First-principles data

trigonal zinc sulphide (P3m1), at 300 kelvin / DFT-r2SCAN / cubic anharmonic force as a percentage of the harmonic force at classical thermal displacements: 21 / four-phonon scattering as a percentage of all scattering of heat-carrying phonons: 17 / Wigner coherence term as a percentage of total κ_L: 2
orthorhombic nickel iron tantalum oxide NiFeTa4O12 (Cmmm), at 600 kelvin / r2SCAN+U / cubic anharmonic force as a percentage of the harmonic force at classical thermal displacements: 20 / four-phonon scattering as a percentage of all scattering of heat-carrying phonons: 22 / Wigner coherence term as a percentage of total κ_L: 26
tetragonal lead zirconium oxide PbZr3O8 (I-42m), at 300 kelvin / DFT-r2SCAN / cubic anharmonic force as a percentage of the harmonic force at classical thermal displacements: 13 / four-phonon scattering as a percentage of all scattering of heat-carrying phonons: 20 / Wigner coherence term as a percentage of total κ_L: 36
monoclinic Ge2O6Ti (C2/c), at 300 kelvin / DFT-r2SCAN / cubic anharmonic force as a percentage of the harmonic force at classical thermal displacements: 14 / four-phonon scattering as a percentage of all scattering of heat-carrying phonons: 29 / Wigner coherence term as a percentage of total κ_L: 13
rhombohedral bismuth nickel scandium oxide BiNi2ScO6 (R3), at 600 kelvin / r2SCAN+U / cubic anharmonic force as a percentage of the harmonic force at classical thermal displacements: 23 / four-phonon scattering as a percentage of all scattering of heat-carrying phonons: 6 / Wigner coherence term as a percentage of total κ_L: 8
orthorhombic Ba3S2Se (Immm), at 600 kelvin / r2SCAN+rVV10 / cubic anharmonic force as a percentage of the harmonic force at classical thermal displacements: 27 / four-phonon scattering as a percentage of all scattering of heat-carrying phonons: 14 / Wigner coherence term as a percentage of total κ_L: 6
monoclinic BaMo2O14P4 (C2/c), at 300 kelvin / r2SCAN+U / cubic anharmonic force as a percentage of the harmonic force at classical thermal displacements: 13 / four-phonon scattering as a percentage of all scattering of heat-carrying phonons: 18 / Wigner coherence term as a percentage of total κ_L: 30
orthorhombic barium silver fluoride Ba2AgF8 (Immm), at 300 kelvin / DFT-r2SCAN / cubic anharmonic force as a percentage of the harmonic force at classical thermal displacements: 27 / four-phonon scattering as a percentage of all scattering of heat-carrying phonons: 17 / Wigner coherence term as a percentage of total κ_L: 21